{"formula": "Ho2Ni2Pb", "sg": "Cmmm", "xc": "DFT-r2SCAN", "C44 [GPa]": 43.3, "C55 [GPa]": 33.3, "C66 [GPa]": 51.0}
{"formula": "VPt2Ge", "sg": "Pmma", "xc": "DFT-r2SCAN", "computed band gap Eg [eV]": 0.00}
{"formula": "Sr3SiO5 (tristrontium silicate)", "sg": "I4/mcm", "xc": "DFT-r2SCAN", "compression modulus [GPa]": 95}
{"formula": "Ni4SrSi6", "sg": "I-42m", "xc": "DFT-r2SCAN", "Im ε_inter at ħω = 3 eV": 19, "Im ε_inter at ħω = 5 eV": 9.5}
{"formula": "AlZrHf2N", "sg": "Cmcm", "xc": "DFT-r2SCAN", "volume [Å3/atom]": 16.9}
{"formula": "Hf2GaN", "sg": "R3m", "xc": "DFT-r2SCAN", "electric field gradient Vzz at Ga [×10²¹ V/m²]": -15.1, "η of the EFG at Ga": 0.00, "absolute value of the nuclear quadrupole coupling constant of gallium [MHz]": 62.3, "Ga NQR frequency ν_NQR (highest line) [MHz]": 31.1, "electric field gradient Vzz at N [×10²¹ V/m²]": -0.24, "η of the EFG at N": 0.00}
{"formula": "TlSe-type In0.5Ga0.5Te", "xc": "r2SCAN+rVV10", "product of resistivity and electron mean free path along the least favourable axis [×10⁻¹⁶ Ω m²]": 972}
{"formula": "Ag2CaTe2", "sg": "P-3m1", "xc": "DFT-HSE06", "computed direct band gap [eV]": 1.83, "computed band-gap energy (incl. SOC) [eV]": 1.56, "computed lowest direct bandgap including spin-orbit interaction [eV]": 1.56}
{"formula": "GaZnSc4O", "sg": "Cmcm", "xc": "DFT-r2SCAN", "mean Bader charge on scandium atoms [e]": 1.46, "mean Bader charge on zinc atoms [e]": -2.10, "mean Bader charge on gallium atoms [e]": -2.22, "mean Bader charge on oxygen atoms [e]": -1.54}
{"formula": "Mg2CeP2", "sg": "P-3m1", "xc": "DFT-r2SCAN", "product of resistivity and electron mean free path along the least favourable axis [×10⁻¹⁶ Ω m²]": 331}
{"formula": "CsSb2", "sg": "C2/m", "xc": "r2SCAN+rVV10", "average electron effective mass [m_e]": 0.21}
{"formula": "IrNi3", "sg": "Imm2", "xc": "DFT-r2SCAN", "density of states at the Fermi level [per eV per atom]": 1.31}
{"formula": "C14H14CoO7", "sg": "C2/c", "xc": "r2SCAN+rVV10 shifted to the HSE06 gap", "refractive index (589 nm, nearly ⊥ bc plane)": 1.53, "refractive index at 589 nm at 5° to the c axis": 1.77, "index of refraction along b at a wavelength of 589 nm": 1.96}
{"formula": "C21H14ClNO", "sg": "P-1", "xc": "r2SCAN+rVV10", "dNN(C–H) [Å]": 1.08, "dNN(C–O) [Å]": 1.22, "first-neighbor distance r(C–C) [Å]": 1.35, "dNN(C–N) [Å]": 1.40, "dNN(C–Cl) [Å]": 1.74}
{"formula": "Sn4Pd3MnSr2", "sg": "P-4m2", "xc": "DFT-r2SCAN", "strontium 4d density of states at the Fermi energy per eV per strontium atom": 0.40, "manganese 3d density of states at the Fermi energy per eV per manganese atom": 0.50, "palladium 4d density of states at the Fermi energy per eV per palladium atom": 0.28, "tin 5s density of states at the Fermi energy per eV per tin atom": 0.059, "tin 5p density of states at the Fermi energy per eV per tin atom": 0.54}
{"formula": "Fe2Co2CaBaO7", "sg": "P1", "xc": "r2SCAN+U", "convex hull distance ΔE_hull [meV atom⁻¹]": 15, "ρ [g/cm³]": 4.77}
{"formula": "NdK2P5O15", "sg": "Cc", "xc": "r2SCAN shifted to the HSE06 gap", "refractive index n (λ → ∞)": 1.58, "high-frequency dielectric constant ε∞": 2.50, "refractive index at 589 nm": 1.59, "birefringence in the long-wavelength limit": 0.006, "birefringence at a wavelength of 589 nm": 0.007, "Abbe value": 78}
{"formula": "K2H4TeO6", "sg": "C2/c", "xc": "r2SCAN+rVV10", "ΔHf [eV per atom]": -1.39}
{"formula": "Fr2PbN2O6Cl2", "sg": "I41/amd", "xc": "DFT-r2SCAN", "mean Bader charge on francium atoms [e]": 0.92, "mean Bader charge on lead atoms [e]": 1.41, "mean Bader charge on nitrogen atoms [e]": 0.89, "mean Bader charge on chlorine atoms [e]": -0.74, "mean Bader charge on oxygen atoms [e]": -0.59}
{"formula": "MnYSi", "sg": "Pnma", "xc": "DFT-r2SCAN", "mean Bader basin volume V_Bader of Y [Å3]": 15.8, "mean Bader basin volume V_Bader of Mn [Å3]": 16.3, "mean Bader basin volume V_Bader of Si [Å3]": 25.4}
{"formula": "C6H14ClGdN10O7", "sg": "P-1", "xc": "r2SCAN+rVV10", "2p-projected electron count per O site in the occupied bands": 4.8, "mean energy of the filled oxygen 2p states measured from the valence band edge [eV]": -3.78, "2p-projected electron count per N site in the occupied bands": 3.4, "mean energy of the filled nitrogen 2p states measured from the valence band edge [eV]": -4.76, "1s-projected electron count per H site in the occupied bands": 0.5, "mean energy of the filled hydrogen 1s states measured from the valence band edge [eV]": -6.70}
{"formula": "Bi4Ag3La3", "sg": "I-43d", "xc": "r2SCAN shifted to the HSE06 gap + spin-orbit coupling", "refractive index n (λ → ∞)": 4.93, "high-frequency dielectric constant ε∞": 24.3, "refractive index at 589 nm": 4.47, "direct absorption edge (α = 1 μm⁻¹) [eV]": 0.77, "computed offset of the absorption onset above the band gap [eV]": 0.26, "direct absorption edge (α = 10 μm⁻¹) [eV]": 1.08}
{"formula": "Be3Fr4O5", "sg": "C2/c", "xc": "DFT-r2SCAN", "volume [Å3/atom]": 19.9}
{"formula": "ordered NbAs0.5P0.5", "sg": "Imm2", "xc": "DFT-r2SCAN", "ΔHf [eV per atom]": -0.94}